r²SCAN+rVV10 predicts that the (100) surface of ScNi2B2C (space group I4/mmm) (10.0 Å film) has a surface energy of 2.8 J m⁻².

TM predicts that a Ga2HgSe2(010) slab (space group C2/m) (7.5 Å thin film) (remark: doubtful: it includes the strain energy of another functional's geometry) has a surface energy of 0.5 J m⁻².

MS-B86bl predicts that an Ag2CaGa(100) slab (space group Pnma) (11.6 Å thin film) (remark: doubtful: it includes the strain energy of another functional's geometry) has a surface energy of 0.9 J m⁻².

PBEsol predicts that a La2Rh(11-20) slab (space group R-3m) (4.2 Å thin film) has a surface energy of 1.0 J m⁻².